C14 Al2Zr(10-10) surface in P63/mmc, 13.7-Å-thick slab by DFT (PBE) => surface energy 1.67 J/m2
LiAg2Cd in Fm-3m, (110) surface, 9.1 Å film by DFT (PBEsol) => surface energy 0.88 J/m2
CGe3Si2Sn2(010) surface in Cm, 9.7-Å-thick slab by DFT (PBE) => surface energy 0.36 J/m2
AlInP2(100) surface in Pmn21, 6.0-Å-thick slab by PET-OMAD-S+D3(BJ) (machine-learned potential) => surface energy 1.05 J/m2
AsLi3(110) surface in Fm-3m, 10.8-Å-thick slab by PBE+D3(BJ) (remark: doubtful: it includes the strain energy of another functional's geometry) => surface energy 1.03 J/m2
Al2Ga3Sb5(11-20) surface in R3m, 6.6-Å-thick slab by DFT-LDA (remark: doubtful: it includes the strain energy of another functional's geometry) => surface energy 0.69 J/m2
θ-Al2Cu(100) surface in I4/mcm, 12.0-Å-thick slab by EAM (force field) => surface energy 1.31 J/m2
PdNiSi in Amm2, (010) surface, 22.5 Å film by DFT (r2SCAN) (remark: doubtful: it includes the strain energy of another functional's geometry) => surface energy 1.64 J/m2
AlB2-type B2Nb(11-20) surface in P6/mmm, 7.7-Å-thick slab by DFT-LDA (remark: doubtful: it includes the strain energy of another functional's geometry) => surface energy 3.17 J/m2
γ′-AlCu3(100) surface, 6.4-Å-thick slab by PBEsol+D3(BJ) (remark: doubtful: it includes the strain energy of another functional's geometry) => surface energy 2.48 J/m2
NaGaTe2 in I4/mcm, (101) surface, 13.0 Å film by DFT (r2SCAN) (remark: doubtful: it includes the strain energy of another functional's geometry) => surface energy 0.37 J/m2
CoSiTi(100) surface in Pnma, 9.1-Å-thick slab by DFT-LDA (remark: doubtful: it includes the strain energy of another functional's geometry) => surface energy 3.07 J/m2
Ge2NiPt(010) surface in Pmc21, 12.1-Å-thick slab by DFT (PBEsol) (remark: doubtful: it includes the strain energy of another functional's geometry) => surface energy 1.88 J/m2
Ag4O4W(001) surface in I4/mmm, 4.8-Å-thick slab by DFT-LDA => surface energy 0.37 J/m2
Cd2IP(11-20) surface in P3m1, 4.3-Å-thick slab by DFT (PBE) (remark: doubtful: it includes the strain energy of another functional's geometry) => surface energy 0.22 J/m2
rock-salt BaO(110) surface, 6.0-Å-thick slab by SevenNet-l3i5 (machine-learned potential) => surface energy 0.91 J/m2